Simulation summary

ZnBa2O2Cl2 (No. 139) by hybrid DFT (HSE06) -> computed electronic band gap 3.08 eV
UFe2Si2 (I4/mmm) by DFT (r2SCAN) -> computed electronic band gap 0.00 eV; vs experiment: band gap 0 eV (ThCr2Si2 type, a metal, no gap)